We ran DFT (r2SCAN) on Sr5Si2Bi in I4/mcm and found that its mean atoms-in-molecules (AIM) basin volume for Sr is 23.4 Å^3, its mean atoms-in-molecules (AIM) basin volume for Si is 42.4 Å^3 and its mean atoms-in-molecules (AIM) basin volume for Bi is 62.4 Å^3.